Computed values

According to PBEsol, Fe3InO6 (R3, #146) (+3% biaxial (0001) strain at constant perpendicular cell length) (remark: doubtful) has a strain energy E_s of 23.49 meV atom⁻¹.

At the PET-OMat-S+D3(BJ) (machine-learned potential) level, BiSb3Te6 (R3m, #160) (uniaxial strain ∥ [1-100]: -3.6%) shows a strain energy E_s of 4.589 meV atom⁻¹ and an applied uniaxial stress (σ > 0 for tension) of -1.205 GPa.

According to MEAM (force field), CoMnNi2 (Pmmm, #47) (under biaxial strain of +0.5% in the (010) plane) has a strain energy E_s of 0.356 meV atom⁻¹ and a mean in-plane stress (negative in compression) of 1.003 GPa.

According to PBEsol, Pb5S6Sn5Te4 (Cm, #8) (under biaxial strain of +2.4% in the (100) plane) has a strain energy E_s of 9.795 meV atom⁻¹ and a mean in-plane stress (negative in compression) of 2.200 GPa.

At the PET-OMat-S (machine-learned potential) level, a two-dimensional crystal of BrFeNiP (-0.8% in-plane uniaxial strain perpendicular to the shortest lattice vector) shows a strain energy E_s of 0.203 meV atom⁻¹ and a uniaxial stress (tension positive) of -0.239 N/m.

According to BKS (force field), O2Si (I41/amd, #141) (uniaxial strain ∥ [100]: -1.6%) has a strain energy E_s of 3.559 meV atom⁻¹ and an applied uniaxial stress (σ > 0 for tension) of -8.754 GPa.

At the PET-OMat-S (machine-learned potential) level, NNbO (I41md, #109) (uniaxial strain ∥ [110]: -1%) shows a strain energy E_s of 0.632 meV atom⁻¹ and an applied uniaxial stress (σ > 0 for tension) of -1.473 GPa.

At the PBE+D3(BJ) level, AgO4I (I-42m) (+2.4% biaxial strain in the (001) plane, other dimensions held) shows a strain energy E_s of 4.761 meV atom⁻¹ and a mean in-plane stress (negative in compression) of 2.024 GPa.

According to PBEsol, MgO2Zn (Pmc21, #26) (strained +1.5% in shear between [001] and [100]) has a strain energy E_s of 0.356 meV atom⁻¹ and a shearing stress of 0.638 GPa.

At the PBEsol level, B2Ga3NP4 (R3m, #160) (strained +2.25% in shear between [0001] and [11-20]) shows a strain energy E_s of 1.479 meV atom⁻¹ and a shearing stress of 1.426 GPa.

At the MACE-MPA-0 (machine-learned potential) level, Co2NiSn2S2 (C2/m) (+2% uniaxial strain along [001]) shows a strain energy E_s of 2.538 meV atom⁻¹ and an applied uniaxial stress (σ > 0 for tension) of 2.535 GPa.

According to MACE-MPA-0 (machine-learned potential), FeNi2Pt (P-6m2, #187) (uniaxial strain ∥ [1-100]: +1.2%) has a strain energy E_s of 0.996 meV atom⁻¹ and an applied uniaxial stress (σ > 0 for tension) of 2.146 GPa.

At the SevenNet-0 (machine-learned potential) level, GaInPSb (Pm, #6) (under biaxial strain of +0.75% in the (001) plane) shows a strain energy E_s of 0.683 meV atom⁻¹ and a mean in-plane stress (negative in compression) of 0.518 GPa.

According to PET-OMat-S (machine-learned potential), DyLaRu6C4 (P6/mmm) (+3.6% biaxial strain in the (11-20) plane, other dimensions held) has a strain energy E_s of 55.16 meV atom⁻¹ and a mean in-plane stress (negative in compression) of 17.44 GPa.

At the SevenNet-0 (machine-learned potential) level, Hg2SSe (P3m1, #156) (+3% biaxial (0001) strain at constant perpendicular cell length) shows a strain energy E_s of 14.84 meV atom⁻¹ and a mean in-plane stress (negative in compression) of 2.547 GPa.

At the EAM (force field) level, Al3Ni (R-3m, #166) (+1.5% biaxial (0001) strain at constant perpendicular cell length) shows a strain energy E_s of 4.346 meV atom⁻¹ and a mean in-plane stress (negative in compression) of 3.074 GPa.

According to PET-MAD-S 1.6 (machine-learned potential), CaIn (Pm-3m, #221) (uniaxial strain ∥ [111]: -2%) has a strain energy E_s of 3.222 meV atom⁻¹ and an applied uniaxial stress (σ > 0 for tension) of -1.912 GPa.

According to EAM (force field), AuPt (P-6m2, #187) (uniaxial strain ∥ [0001]: -1%) has a strain energy E_s of 0.852 meV atom⁻¹ and an applied uniaxial stress (σ > 0 for tension) of -1.686 GPa.

At the PBEsol level, Hf3ZrO8 (I-42m) (-1.5% biaxial strain in the (100) plane) shows a strain energy E_s of 7.037 meV atom⁻¹ and a mean in-plane stress (negative in compression) of -7.205 GPa.

According to r2SCAN, La2O5Ti (Pnma, #62) (under biaxial strain of -1% in the (010) plane) has a strain energy E_s of 1.964 meV atom⁻¹ and a mean in-plane stress (negative in compression) of -1.812 GPa.

At the rigid-ion Morse (force field) level, BaO6SrTi2 (Amm2, #38) (+3% biaxial (001) strain at constant perpendicular cell length) (remark: doubtful) shows a strain energy E_s of 25.80 meV atom⁻¹ and a mean in-plane stress (negative in compression) of 10.30 GPa.

According to SevenNet-l3i5 (machine-learned potential), Ge3N8Si3 (C2, #5) (under biaxial strain of -1.2% in the (010) plane) has a strain energy E_s of 2.810 meV atom⁻¹ and a mean in-plane stress (negative in compression) of -3.520 GPa.

According to PBE+D3(BJ), cubic Br3CsPb (Pm-3m, #221) (uniaxial strain ∥ [111]: -2.4%) has a strain energy E_s of 1.022 meV atom⁻¹ and an applied uniaxial stress (σ > 0 for tension) of -0.321 GPa.

At the Tersoff (force field) level, Ge5Si7 (P3m1, #156) (+2% [1-100] uniaxial strain, lateral dimensions fixed) shows a strain energy E_s of 4.300 meV atom⁻¹ and an applied uniaxial stress (σ > 0 for tension) of 3.239 GPa.

According to PET-OMat-S (machine-learned potential), Co3MoRh3Ti (P4mm, #99) (under biaxial strain of -0.8% in the (001) plane) has a strain energy E_s of 1.905 meV atom⁻¹ and a mean in-plane stress (negative in compression) of -2.924 GPa.

According to GFN1-xTB (tight binding), CaF2-type NiSi2 (under biaxial strain of -1.6% in the (110) plane) has a strain energy E_s of 1.925 meV atom⁻¹ and a mean in-plane stress (negative in compression) of -1.054 GPa.

At the PET-OMAD-S (machine-learned potential) level, GeO8Si3 (P3, #143) (-1.5% biaxial (0001) strain at constant perpendicular cell length) shows a strain energy E_s of 1.575 meV atom⁻¹ and a mean in-plane stress (negative in compression) of -1.071 GPa.

According to LDA, H2KNa (P4/mmm, #123) (strained +4.5% in shear between [110] and [001]) has a strain energy E_s of 1.568 meV atom⁻¹ and a shearing stress of 0.652 GPa.

At the PBEsol level, MoO12W3 (P4mm, #99) (under biaxial strain of +1.5% in the (001) plane) (remark: doubtful) shows a strain energy E_s of 8.544 meV atom⁻¹.

At the PBEsol level, HfO6Pb2Ti (Pmm2, #25) (under biaxial strain of +0.8% in the (001) plane) shows a strain energy E_s of 1.147 meV atom⁻¹ and a mean in-plane stress (negative in compression) of 1.891 GPa.

According to SevenNet-l3i5+D3(BJ) (machine-learned potential), GeO7SiY2 (Cm, #8) (-1.5% [001] uniaxial strain, lateral dimensions fixed) has a strain energy E_s of 1.653 meV atom⁻¹ and an applied uniaxial stress (σ > 0 for tension) of -2.614 GPa.

According to PBE, CN4TaW4 (P-6m2, #187) (under biaxial strain of +2% in the (0001) plane) has a strain energy E_s of 17.06 meV atom⁻¹ and a mean in-plane stress (negative in compression) of 12.64 GPa.